Computed values

formula; symmetry; system; theory; result
Ca3NF3; Pm-3m, #221; -; DFT-LDA; static permittivity 11.3
Mn6InGaC2; Fm-3m; -1% uniaxial strain along [001]; HISS; volume 14.9 Å³/atom
Ti2W2Ru; I4/mmm; -; HSE06 hybrid DFT; energy of formation -0.43 eV/atom
CsHg2GaSe4; I222, #23; -; DD-r2SCANH; calculated smallest direct gap 2.820 eV